Calculated properties

clean (111) surface of aluminum, surface Al atom (bonded to 7 Al, and to O and C of the adsorbate; 0.3 Å above the adsorbate-free surface's top heavy atom) beside reacted CO2 (split into O (on Al) and CO (on Al)), coverage = 0.91/nm2 | r2SCAN+rVV10 (remark: other products may be lower) | length of the shortest aluminum–aluminum bond: 2.82 Å | maximum bond distance r_max(Al–Al): 3.01 Å | Al–O bond length to the adsorbate: 1.84 Å | Al–C bond length to the adsorbate: 2.04 Å